{"compound": "orthorhombic RuS2", "space_group": "Pnnm", "system": "Co dopant on a Ru site, 1 in 8", "method": "r2SCAN meta-GGA", "unit-cell edge length a [angstrom]": 4.567, "length of lattice vector b [angstrom]": 5.619, "c-axis length [angstrom]": 3.573, "mean dopant-site bond length (CN = 6) [angstrom]": 2.333, "atomic volume change ΔΩ/Ω0 [%]": -0.610}
{"compound": "triclinic AlGaIn2S2Se4", "space_group": "P1", "method": "DFT (PBE)", "E_f [eV/atom]": -0.56}
{"compound": "trigonal AsGaInSb", "space_group": "P3m1", "system": "neutral Cu interstitial, 36-atom cell, from the pure elements", "method": "PBE+D3(BJ)", "remark": "doubtful: it includes the strain energy of another functional's geometry", "formation energy [eV]": 2.00}
{"compound": "orthorhombic GeSnV", "space_group": "Fdd2", "method": "DFT (PBEsol)", "net magnetization [μB per atom]": 0.21}